We ran PET-MAD-S 1.6 (machine-learned potential) on příbramite (CuSbSe2) in Pnma (+1.2% biaxial strain in the (010) plane) and found that its total energy per atom referenced to zero strain is 1.362 meV atom⁻¹ and its average in-plane stress (tensile positive) is 0.750 GPa. We ran DFT (r2SCAN) on tetragonal TiBaO3 in P4mm (-0.5% [100] uniaxial strain) and found that its total energy per atom referenced to zero strain is 0.272 meV atom⁻¹ and its uniaxial stress σ (positive in tension) is -1.178 GPa. When monoclinic Ti3SrBa2O9 in Cm ((001) in-plane biaxial strain of +1%) is calculated with PBE+U (remark: doubtful), the total energy per atom referenced to zero strain is 2.915 meV atom⁻¹ and the average in-plane stress (tensile positive) is 3.389 GPa. We ran PET-OMAD-S (machine-learned potential) on rhombohedral SnNiAs2 in R3m (+1% [11-20] uniaxial strain) and found that its total energy per atom referenced to zero strain is 0.367 meV atom⁻¹ and its uniaxial stress σ (positive in tension) is 0.506 GPa. When orthorhombic Au2Pd2Pt3Ni in Fmm2 (+2.25% (010) biaxial strain, out-of-plane dimension fixed) is calculated with MACE-MPA-0 (machine-learned potential), the total energy per atom referenced to zero strain is 18.71 meV atom⁻¹ and the average in-plane stress (tensile positive) is 7.844 GPa. When CuAu-ordered InCuSe2 ((001) in-plane biaxial strain of +1%) is calculated with rSCAN, the total energy per atom referenced to zero strain is 0.836 meV atom⁻¹ and the average in-plane stress (tensile positive) is 0.644 GPa. We ran rev-vdW-DF2 on a free-standing 2D crystal of GeBiSbS4 (uniaxial ΔL/L_0 = +4% along the in-plane direction orthogonal to a shortest lattice vector) and found that its total energy per atom referenced to zero strain is 6.727 meV atom⁻¹ and its 2D uniaxial stress σ (positive in tension) is 2.952 N/m. When cubic SnZrSrBaO6 in F-43m ((001) in-plane biaxial strain of +1.2%) is calculated with SevenNet-l3i5+D3(BJ) (machine-learned potential), the total energy per atom referenced to zero strain is 4.129 meV atom⁻¹ and the average in-plane stress (tensile positive) is 3.734 GPa.